Computed values

Fe1 Mn6 N2 Sn1 [P4/mmm], 119Sn Mössbauer spectrum by r2SCAN → Sn isomer shift δ (vs. CaSnO3 or SnO2) 1.81 mm/s, quadrupole splitting (QS) at the Sn site -0.50 mm/s, electric field gradient Vzz at Sn 6.05 ×10²¹ V/m², tin electric field gradient (EFG) asymmetry parameter 0.00
Sc2 Sn1 Y1 [P4/mmm], 119Sn Mössbauer spectrum by r2SCAN → Sn isomer shift δ (vs. CaSnO3 or SnO2) 1.59 mm/s, quadrupole splitting (QS) at the Sn site -0.33 mm/s, electric field gradient Vzz at Sn 3.95 ×10²¹ V/m², tin electric field gradient (EFG) asymmetry parameter 0.00
La4CoSnBi [Cmcm], 119Sn Mössbauer spectrum by r2SCAN → Sn isomer shift δ (vs. CaSnO3 or SnO2) 1.86 mm/s, quadrupole splitting (QS) at the Sn site 0.29 mm/s, electric field gradient Vzz at Sn -3.50 ×10²¹ V/m², tin electric field gradient (EFG) asymmetry parameter 0.07
ordered LaPd2Sn0.5Ge1.5 [P-4m2], 119Sn Mössbauer spectrum by r2SCAN → Sn isomer shift δ (vs. CaSnO3 or SnO2) 1.83 mm/s, quadrupole splitting (QS) at the Sn site 1.41 mm/s, electric field gradient Vzz at Sn -17.0 ×10²¹ V/m², tin electric field gradient (EFG) asymmetry parameter 0.00
As4 Ba4 Sn1 [P4_2/nmc], 119Sn Mössbauer spectrum by r2SCAN+rVV10 → Sn isomer shift δ (vs. CaSnO3 or SnO2) 1.73 mm/s, quadrupole splitting (QS) at the Sn site -0.01 mm/s, electric field gradient Vzz at Sn 0.101 ×10²¹ V/m², tin electric field gradient (EFG) asymmetry parameter 0.00
BaPt4Sn4 [P42/n], 119Sn Mössbauer spectrum by r2SCAN → Sn isomer shift δ (vs. CaSnO3 or SnO2) 1.76 mm/s, quadrupole splitting (QS) at the Sn site -0.67 mm/s, electric field gradient Vzz at Sn 7.13 ×10²¹ V/m², tin electric field gradient (EFG) asymmetry parameter 0.94
La4SnBi2Te [I-4m2], 119Sn Mössbauer spectrum by r2SCAN+rVV10 → Sn isomer shift δ (vs. CaSnO3 or SnO2) 2.01 mm/s, quadrupole splitting (QS) at the Sn site 0.27 mm/s, electric field gradient Vzz at Sn -3.26 ×10²¹ V/m², tin electric field gradient (EFG) asymmetry parameter 0.00
Au1 Cu3 Sn1 [P2_13], 119Sn Mössbauer spectrum by r2SCAN → Sn isomer shift δ (vs. CaSnO3 or SnO2) 1.83 mm/s, quadrupole splitting (QS) at the Sn site -0.60 mm/s, electric field gradient Vzz at Sn 7.23 ×10²¹ V/m², tin electric field gradient (EFG) asymmetry parameter 0.00
CoGaSn [F-43m], 119Sn Mössbauer spectrum by r2SCAN → Sn isomer shift δ (vs. CaSnO3 or SnO2) 1.65 mm/s, quadrupole splitting (QS) at the Sn site 0.00 mm/s
Li5Au6Sn [Immm], 119Sn Mössbauer spectrum by r2SCAN → Sn isomer shift δ (vs. CaSnO3 or SnO2) 1.90 mm/s, quadrupole splitting (QS) at the Sn site -0.17 mm/s, electric field gradient Vzz at Sn 2.08 ×10²¹ V/m², tin electric field gradient (EFG) asymmetry parameter 0.14
S1 Sn1 [Fddd], 119Sn Mössbauer spectrum by r2SCAN+rVV10 → Sn isomer shift δ (vs. CaSnO3 or SnO2) 3.52 mm/s, quadrupole splitting (QS) at the Sn site 1.08 mm/s, electric field gradient Vzz at Sn -12.5 ×10²¹ V/m², tin electric field gradient (EFG) asymmetry parameter 0.52
Al3 Sn1 Ti12 [Pmmm], 119Sn Mössbauer spectrum by r2SCAN → Sn isomer shift δ (vs. CaSnO3 or SnO2) 1.51 mm/s, quadrupole splitting (QS) at the Sn site -0.14 mm/s, electric field gradient Vzz at Sn 1.71 ×10²¹ V/m², tin electric field gradient (EFG) asymmetry parameter 0.27
Cs1 F3 Sn1 [Pnma], 119Sn Mössbauer spectrum by r2SCAN → Sn isomer shift δ (vs. CaSnO3 or SnO2) 3.05 mm/s, quadrupole splitting (QS) at the Sn site 2.28 mm/s, electric field gradient Vzz at Sn -27.3 ×10²¹ V/m², tin electric field gradient (EFG) asymmetry parameter 0.20
La6CuSn2 [P-62m], 119Sn Mössbauer spectrum by r2SCAN → Sn isomer shift δ (vs. CaSnO3 or SnO2) 1.84 mm/s, quadrupole splitting (QS) at the Sn site 0.19 mm/s, electric field gradient Vzz at Sn -2.32 ×10²¹ V/m², tin electric field gradient (EFG) asymmetry parameter 0.01
Ba2 Ga4 Sn1 Zn3 [P-4m2], 119Sn Mössbauer spectrum by r2SCAN → Sn isomer shift δ (vs. CaSnO3 or SnO2) 2.05 mm/s, quadrupole splitting (QS) at the Sn site 0.97 mm/s, electric field gradient Vzz at Sn -11.6 ×10²¹ V/m², tin electric field gradient (EFG) asymmetry parameter 0.00
Ni1 Pt1 Sn1 [P2_1/m], 119Sn Mössbauer spectrum by r2SCAN → Sn isomer shift δ (vs. CaSnO3 or SnO2) 1.46 mm/s, quadrupole splitting (QS) at the Sn site 0.55 mm/s, electric field gradient Vzz at Sn -6.53 ×10²¹ V/m², tin electric field gradient (EFG) asymmetry parameter 0.39
Ba8AgSn2 [C2/m], 119Sn Mössbauer spectrum by r2SCAN → Sn isomer shift δ (vs. CaSnO3 or SnO2) 1.93 mm/s, quadrupole splitting (QS) at the Sn site 0.36 mm/s, electric field gradient Vzz at Sn -3.92 ×10²¹ V/m², tin electric field gradient (EFG) asymmetry parameter 0.85
Pd7 Sn2 Y1 [I4/mmm], 119Sn Mössbauer spectrum by r2SCAN → Sn isomer shift δ (vs. CaSnO3 or SnO2) 1.72 mm/s, quadrupole splitting (QS) at the Sn site 0.58 mm/s, electric field gradient Vzz at Sn -6.99 ×10²¹ V/m², tin electric field gradient (EFG) asymmetry parameter 0.00
C22H27Cl2NSn [C2], 119Sn Mössbauer spectrum by r2SCAN+rVV10 → Sn isomer shift δ (vs. CaSnO3 or SnO2) 1.32 mm/s, quadrupole splitting (QS) at the Sn site -3.28 mm/s, electric field gradient Vzz at Sn 39.5 ×10²¹ V/m², tin electric field gradient (EFG) asymmetry parameter 0.07
YbPdSn2 [Cmcm], 119Sn Mössbauer spectrum by r2SCAN → Sn isomer shift δ (vs. CaSnO3 or SnO2) 2.04 mm/s, quadrupole splitting (QS) at the Sn site -1.22 mm/s, electric field gradient Vzz at Sn 13.9 ×10²¹ V/m², tin electric field gradient (EFG) asymmetry parameter 0.60
Mg14 Ni1 Sn1 [Amm2], 119Sn Mössbauer spectrum by r2SCAN → Sn isomer shift δ (vs. CaSnO3 or SnO2) 2.19 mm/s, quadrupole splitting (QS) at the Sn site -0.50 mm/s, electric field gradient Vzz at Sn 5.94 ×10²¹ V/m², tin electric field gradient (EFG) asymmetry parameter 0.22
Sr2Pt4SnSb3 [P-4m2], 119Sn Mössbauer spectrum by r2SCAN → Sn isomer shift δ (vs. CaSnO3 or SnO2) 1.87 mm/s, quadrupole splitting (QS) at the Sn site 1.07 mm/s, electric field gradient Vzz at Sn -12.9 ×10²¹ V/m², tin electric field gradient (EFG) asymmetry parameter 0.00
Li3 Pd2 Sn1 [Fddd], 119Sn Mössbauer spectrum by r2SCAN → Sn isomer shift δ (vs. CaSnO3 or SnO2) 1.57 mm/s, quadrupole splitting (QS) at the Sn site -0.41 mm/s, electric field gradient Vzz at Sn 4.94 ×10²¹ V/m², tin electric field gradient (EFG) asymmetry parameter 0.15
Au1 Ba1 In2 Sn1 [I4mm], 119Sn Mössbauer spectrum by r2SCAN → Sn isomer shift δ (vs. CaSnO3 or SnO2) 2.07 mm/s, quadrupole splitting (QS) at the Sn site 0.20 mm/s, electric field gradient Vzz at Sn -2.47 ×10²¹ V/m², tin electric field gradient (EFG) asymmetry parameter 0.00
O6 Sn1 Sr1 Te1 [P-31c], 119Sn Mössbauer spectrum by r2SCAN → Sn isomer shift δ (vs. CaSnO3 or SnO2) 0.14 mm/s, quadrupole splitting (QS) at the Sn site -0.49 mm/s, electric field gradient Vzz at Sn 5.89 ×10²¹ V/m², tin electric field gradient (EFG) asymmetry parameter 0.00
Sc3 Sn2 Zn4 [C2/m], 119Sn Mössbauer spectrum by r2SCAN → Sn isomer shift δ (vs. CaSnO3 or SnO2) 1.71 mm/s, quadrupole splitting (QS) at the Sn site -0.35 mm/s, electric field gradient Vzz at Sn 4.18 ×10²¹ V/m², tin electric field gradient (EFG) asymmetry parameter 0.08
Ge1 Ni8 Sn2 [Immm], 119Sn Mössbauer spectrum by r2SCAN → Sn isomer shift δ (vs. CaSnO3 or SnO2) 1.30 mm/s, quadrupole splitting (QS) at the Sn site 0.34 mm/s, electric field gradient Vzz at Sn -4.02 ×10²¹ V/m², tin electric field gradient (EFG) asymmetry parameter 0.30
F6 Pd1 Sn1 [P-31c], 119Sn Mössbauer spectrum by r2SCAN → Sn isomer shift δ (vs. CaSnO3 or SnO2) -0.27 mm/s, quadrupole splitting (QS) at the Sn site 0.12 mm/s, electric field gradient Vzz at Sn -1.44 ×10²¹ V/m², tin electric field gradient (EFG) asymmetry parameter 0.00
SnSiP3 [Pnma], 119Sn Mössbauer spectrum by r2SCAN → Sn isomer shift δ (vs. CaSnO3 or SnO2) 2.73 mm/s, quadrupole splitting (QS) at the Sn site -0.49 mm/s, electric field gradient Vzz at Sn 5.65 ×10²¹ V/m², tin electric field gradient (EFG) asymmetry parameter 0.57
C3 Sn2 Zr5 [R-3m], 119Sn Mössbauer spectrum by r2SCAN → Sn isomer shift δ (vs. CaSnO3 or SnO2) 2.08 mm/s, quadrupole splitting (QS) at the Sn site 2.60 mm/s, electric field gradient Vzz at Sn -31.4 ×10²¹ V/m², tin electric field gradient (EFG) asymmetry parameter 0.00
N1 Sn1 Zr6 [R-3], 119Sn Mössbauer spectrum by r2SCAN → Sn isomer shift δ (vs. CaSnO3 or SnO2) 1.51 mm/s, quadrupole splitting (QS) at the Sn site -0.50 mm/s, electric field gradient Vzz at Sn 6.03 ×10²¹ V/m², tin electric field gradient (EFG) asymmetry parameter 0.00
Sc2 Sn1 Zn3 [Fmmm], 119Sn Mössbauer spectrum by r2SCAN → Sn isomer shift δ (vs. CaSnO3 or SnO2) 1.69 mm/s, quadrupole splitting (QS) at the Sn site -0.42 mm/s, electric field gradient Vzz at Sn 5.10 ×10²¹ V/m², tin electric field gradient (EFG) asymmetry parameter 0.00